DFT results

Q: What does r2SCAN on HSE06 geometries give for C on N's site next to O on N's site in wurtzite AlN [P63mc] (charge +1, spin 1/2, about C1 symmetry, nucleus: Al with 3 N at 1.86 to 1.89 Å and 1 C at 2.04 Å, 2.04 Å from the atom with the most spin) (remark: the isotropic part lacks core polarization)?
A: The a_iso(²⁷Al) is 49.4 MHz and the axial part b of the aluminum-27 hyperfine interaction (A∥ = A_iso + 2b) is 17.6 MHz.

Q: What does r2SCAN on HSE06 geometries give for C_O-C_O in α-Al2O3 [R-3c] (charge 0, spin 1, about C1 symmetry, nucleus: Al with 5 O at 1.86 to 2.02 Å and 1 C at 2.05 Å, 2.95 Å from the atom with the most spin) (remark: the isotropic part lacks core polarization)?
A: The a_iso(²⁷Al) is 93.8 MHz and the axial part b of the aluminum-27 hyperfine interaction (A∥ = A_iso + 2b) is 6.33 MHz.